compound & symmetry & case & theory & remark & result \\
\hline
HfTi5N4 & P-1 & neutral Ti vacancy (site 3 of 3), 30-atom cell & r2SCAN+SOC & - & density of states within about 0.4 eV of the Fermi energy 0.526 states/eV per atom \\
Pt2Te3 & C2/m & Li substituting for Pt (next to 3 Pt and 3 Te), 1 in 12 & TM & - & density of states within about 0.4 eV of the Fermi energy 0.368 states/eV per atom \\
Nb2Mn2Ni2AlGa & P-4m2 & - & LDA & - & density of states within about 0.4 eV of the Fermi energy 0.837 states/eV per atom; mixing enthalpy with respect to F-43m NbMnNiAl and F-43m NbMnNiGa -0.081 meV atom⁻¹ \\
CaTcF6 & Fm-3m & - & LDA & doubtful: the average over energy may be far from the value at the Fermi level itself, and can even change the other way & density of states within about 0.4 eV of the Fermi energy 1.013 states/eV per atom \\
χ-WCo3 & - & Zn(W) center, x_Zn = 25% & PBEsol & - & density of states within about 0.4 eV of the Fermi energy 1.144 states/eV per atom; spin polarisation near the Fermi level -29.80 %; total spin magnetic moment of the cell 7.354 μB; largest atomic spin magnetic moment 0.934 μB \\
Nb2AlC MAX phase & P6_3/mmc & Re(Al) center, substituted fraction x = 1/8 & PBEsol & - & density of states within about 0.4 eV of the Fermi energy 0.439 states/eV per atom \\
TiIrAl5 & P4/mmm & - & MS-B86bl & - & density of states within about 0.4 eV of the Fermi energy 0.414 states/eV per atom \\
MoSi2-type Au2Al & - & - & r²SCAN & - & density of states within about 0.4 eV of the Fermi energy 0.226 states/eV per atom \\
RhNi2Zn3 & P4/mmm & Au(Ni) center, substituted fraction x = 1/8 & WC & - & density of states within about 0.4 eV of the Fermi energy 0.394 states/eV per atom \\
YbAgGe & P-62m & - & HSE12 & - & density of states within about 0.4 eV of the Fermi energy 0.469 states/eV per atom \\
Nb2Pd & P4/nmm & Cu(Pd) center, substituted fraction x = 1/8 & HSE06 & - & density of states within about 0.4 eV of the Fermi energy 0.654 states/eV per atom \\
W2RuCuAl4 & Pmm2 & Zn(Al) center (next to 6 Al, 2 Cu and 4 W), substituted fraction x = 1/16 & r2SCAN+SOC & doubtful: the cells may differ in a second way, such as a distortion that only some of them made, so their differences needn't come from the stated change & density of states within about 0.4 eV of the Fermi energy 0.489 states/eV per atom \\
NiNb2S6 & C2/m & neutral V(Nb) center, simulation box of 27 atoms & rVV10 & - & density of states within about 0.4 eV of the Fermi energy 0.320 states/eV per atom \\
MgCoZn11 & P-1 & In(Zn) center (next to 1 Co, 2 Mg and 9 Zn), substituted fraction x = 1/22 & PBEsol & - & density of states within about 0.4 eV of the Fermi energy 0.363 states/eV per atom \\
Ti4InN2S & P-6m2 & - & r2SCAN+D3(BJ)-ATM & - & density of states within about 0.4 eV of the Fermi energy 0.479 states/eV per atom \\
ScHfGa6 & P4/mmm & neutral Hf(Sc) center, simulation box of 32 atoms & r2SCAN+SOC & doubtful & density of states within about 0.4 eV of the Fermi energy 0.316 states/eV per atom \\